Simulation summary

Q: What does HSE06 give for Ca2Ti2SnO8 (#12) (uniaxial strain ε = +3% along [001]) (remark: doubtful)?
A: The hole effective mass mh* harmonically averaged over directions is 2.573 m_0.

Q: What does LDA give for GeSe2 (I-42d) (remark: doubtful: it relaxed to a cell whose proportions differ from the given one's by over 8%)?
A: The volume is 25.2 Å³/atom.